DFT results

| Compound | Space group | Case | Functional | Long-time d-shell moment in the paramagnet (maximum over sites) [Bohr magnetons] | Largest equal-time local magnetic moment of any d shell [Bohr magnetons] |
|---|---|---|---|---|---|
| Mn2ZrCSi | Cmcm | Fe substituting for Mn, 1 in 12 | PBEsol+DMFT | 0.795 | 2.035 |
| Mn3Co2Pt2Ni5 | Pm | - | PBEsol+DMFT | 3.596 | 3.750 |